Computed values

Calculations on neutral V_Mo in MoSi (space group P4/nmm, #129) (32 atoms per supercell) with DFT-r2SCAN yield a mean outward shift of the defect site's first shell of neighbours of -0.034 Å and a largest shift of a host atom of 0.128 Å.